Simulation summary

PBE gives RuSe2 (Pa-3) a unit-cell parameter a of 5.999 Å, a ρ of 7.971 g cm⁻³ and a mean nearest-neighbor separation of 2.495 Å. Experimentally, it has a = 5.92 Å (C2 (pyrite type)) and a density of 8.25 g/cm³ (pyrite).